1. single B atom inserted into amorphous TiN, one cell, migration-limiting saddle on the easiest endless route, neighbours N 1.37 Å, Ti 2.05 Å, Ti 2.07 Å, Ti 2.14 Å, zero-point energy not included: PBEsol on rescaled r2SCAN geometries (remark: not checked against measurements; for H in metallic glasses such barriers are mostly above the measured ones; a learned potential made the glass) apparent activation energy of permeation per atom, α-rhombohedral B reference 2.46 eV, diffusion barrier 3.00 eV
2. single C atom inserted into amorphous W2C, averaged over cells, excluding ZPE: PBEsol on rescaled r2SCAN geometries (remark: not checked against measurements; an unconverged hop may be higher; exchange with the host's own atoms wasn't searched, and may be easier; for H in metallic glasses such barriers are mostly above the measured ones; a learned potential made the glass) activation energy of permeation per atom, from diamond 2.31 eV, diffusion barrier 2.49 eV
3. single C atom inserted into amorphous Ru37Ta37N26, one model cell, bottleneck saddle of the easiest infinite path, saddle neighbours Ru 1.83/1.88/2.02/2.11 Å, ZPE not included: r2SCAN (remark: not checked against measurements; an unconverged hop may be higher; for H in metallic glasses such barriers are mostly above the measured ones; a learned potential made the glass) activation energy of permeation per atom, from diamond 1.58 eV, diffusion barrier 1.96 eV
4. single O atom inserted into amorphous Mo36Si18N46, one supercell, saddle-point configuration of the least-barrier path connecting periodic images, distances to Si 1.77 Å and to Mo 2.04, 2.14, 2.37, 2.51, 2.61 Å, classical (no ZPE): PBEsol on rescaled r2SCAN geometries (remark: not checked against measurements; for H in metallic glasses such barriers are mostly above the measured ones; a learned potential made the glass) activation energy Qp for permeation from gaseous triplet O2 on a per-atom basis -0.28 eV
5. single S atom inserted into amorphous Ru50Ta50, in one cell, at the highest saddle of the easiest endless path, with nearby atoms Ru 2.25, Ta 2.30, Ta 2.35, Ta 2.37, Ru 2.38, Ta 2.71 Å away, without zero-point energy: PBEsol on rescaled r2SCAN geometries (remark: not checked against measurements; for H in metallic glasses such barriers are mostly above the measured ones; a learned potential made the glass) activation energy Qp for permeation from gaseous triplet S2 on a per-atom basis 0.13 eV, diffusion barrier 2.58 eV
6. an extra C atom in amorphous Ta50Si20N30, in one cell, at the highest saddle of the easiest endless path, with nearby atoms Ta 1.98, Si 1.99, Ta 2.05, Ta 2.23 Å away, without zero-point energy: r2SCAN (remark: not checked against measurements; for H in metallic glasses such barriers are mostly above the measured ones; a learned potential made the glass) activation energy of permeation per atom, from diamond 2.00 eV, diffusion barrier 2.65 eV
7. single N atom inserted into amorphous Ta50C25N25, averaged over cells, excluding ZPE: RPBE on rescaled r2SCAN geometries (remark: not checked against measurements; a cell of the glass isn't fully settled; the settled glass's own saddles weren't calculated, which makes the barrier unsure; leaves out a cell with no converged saddle; exchange with the host's own atoms wasn't searched, and may be easier; for H in metallic glasses such barriers are mostly above the measured ones; a learned potential made the glass) permeation activation energy EP per atom with respect to N2 gas 1.73 eV
8. single O atom inserted into amorphous TaB2, one cell, migration-limiting saddle on the easiest endless route, neighbours Ta 1.86 Å, Ta 1.95 Å, B 2.19 Å, zero-point energy not included: r2SCAN (remark: not checked against measurements; one hop may have a higher saddle; for H in metallic glasses such barriers are mostly above the measured ones; a learned potential made the glass) activation energy Qp for permeation from gaseous triplet O2 on a per-atom basis 1.21 eV, diffusion barrier 3.91 eV
9. an extra Ar atom in amorphous Ru50Ta50, in one cell, at the highest saddle of the easiest endless path, with nearby atoms Ru 2.33, Ru 2.45, Ta 2.45, Ta 2.54, Ta 2.71, Ta 3.03 Å away, without zero-point energy: RPBE on rescaled r2SCAN geometries (remark: not checked against measurements; the chain of hops may not join up in DFT; for H in metallic glasses such barriers are mostly above the measured ones; a learned potential made the glass) permeation activation energy per atom relative to Ar gas 9.05 eV, diffusion barrier 2.56 eV
10. single H atom inserted into amorphous W64B20N16, in one cell, at the highest saddle of the easiest endless path, with nearby atoms W 1.86, B 1.93, W 1.94, W 2.22, W 2.35 Å away, without zero-point energy: RPBE on rescaled r2SCAN geometries (remark: not checked against measurements; for H in metallic glasses such barriers are mostly above the measured ones; a learned potential made the glass) permeation activation energy EP per atom with respect to H2 gas 0.85 eV, diffusion barrier 0.81 eV
11. single H atom inserted into amorphous W36Si14N50, single cell, highest saddle of the easiest percolating path, neighbours W 1.68, N 1.89, N 2.15 Å, no ZPE: RPBE on rescaled r2SCAN geometries (remark: not checked against measurements; for H in metallic glasses such barriers are mostly above the measured ones; a learned potential made the glass) permeation activation energy EP per atom with respect to H2 gas 1.27 eV